Calculations on In3P2Sb [Imm2] (on the lattice of In3As2Sb) with DFT-PBEsol yield a mean distance to the nearest neighbour of 2.647 Å and a mean distance from the P site to its 4 nearest neighbours of 2.629 Å.